Computed values

compound	space group	theory	remark	mean electron effective mass [electron masses]
C₂P₄O₄Se₃	C2/c, monoclinic	rVV10	doubtful	0.96
Hg₄Pb₃Se₂Te₅	R3m, rhombohedral	PBEsol+D3(BJ)	-	0.09